ordered SnS0.25Se0.75 (P4/mmm) was studied in PBE, where its min. optical phonon freq. at Γ (imag. as negative) equals -70.70 cm^-1.
Within PET-OMAD-S (machine-learned potential), the Sc-Pt-Ga compound Sc2PtGa (Fm-3m) is found to have a min. optical phonon freq. at Γ (imag. as negative) of 61.72 cm^-1.